F–H bond scission in adsorbed HF to give adatoms on oxygen-precovered Ru(0001) (9.8 O atoms/nm²), surface cell area 1.02 nm² by r2SCAN+rVV10//rev-vdW-DF2 (remark: the same calculation in rev-vdW-DF2 missed its lab check on clean surfaces' barriers; it binds differently on the clean surface) => energy of the transition state less that on the clean surface, both relative to the gas 0.28 eV
Mo(C6H6)* decomposition to Mo* + C6H6* on Mo(110) in the presence of 10.7 preadsorbed O per nm², surface cell area 1.12 nm² by RPBE//rev-vdW-DF2 (remark: the layer has a lower arrangement that the search missed; the clean surface was searched harder than the layer; only an estimate, as no saddle converged; it binds differently on the clean surface) => energy of the transition state less that on the clean surface, both relative to the gas 2.06 eV
reaction CH3OH* → CH3* + OH* on Rh(111) precovered with 1.9 acac per nm², 1.57 nm² cell, acac: acetylacetonate by rev-vdW-DF2 (remark: this method missed its lab check on clean surfaces' barriers; the clean surface's cell may differ in width) => energy of the transition state less that on the clean surface, both relative to the gas -0.28 eV
Al(CH3)3* → Al(CH3)2* + CH3* on acac-precovered, Al-terminated θ-CuAl2(001) (1.6 acac/nm²), 1.83 nm² cell, acac: acetylacetonate by RPBE//rev-vdW-DF2 (remark: it binds differently on the clean surface; the clean surface's cell may differ in width) => energy of the transition state less that on the clean surface, both relative to the gas 0.33 eV